Calculated properties

r2SCAN on r2SCAN+rVV10 geometries gives the 180° polarization domain wall on the (010) plane of orthorhombic Hf0.857La0.071Ta0.071O2 (space group No. 29, Pca2_1) (tetragonal pattern flipped at the wall, polar layers unshifted, local structure as in the Pbca phase, one random solid-solution snapshot, N = 168 sites) (remark: not checked against measurements) an areal energy density of the domain wall of -40 mJ/m² and a mean barrier for the wall to move one step, held flat (with oxygen crossing the cation plane) of 292 mJ/m². LDA on r2SCAN+rVV10 geometries predicts that a 180° ferroelectric domain wall lying in the (21-30) plane of wurtzite CuBr (IDB*, kink density 1 per 2.5 cells, wall displacement via kink migration, ε_xx = ε_yy = +3% with z along the polar axis) (remark: not checked against measurements) has an areal energy density of the domain wall of 25.9 mJ/m² and a domain-wall migration barrier per unit area of 39.6 mJ/m².